DFT results

| Compound | Space group | Case | Functional | Result |
|---|---|---|---|---|
| ordered In₀.₅Al₀.₅P | I4̄2d | point defect Vac_In×, under indium-rich conditions | DFT-r2SCAN | formation energy 4.8 eV |
| O₂TeU₂(101) surface | I4/mmm | half a plane of Te termination above O | DFT-r2SCAN | work function 3.4 eV |
| MnO₈Ta₂Zn₂ | C2/c | - | r2SCAN+U | formation energy -2.6 eV/atom |
| Ga₃Pt₂(101̄0) surface | P3̄m1 | half a plane of Ga termination above PtGa | DFT-r2SCAN | surface energy 1.1 J/m2 |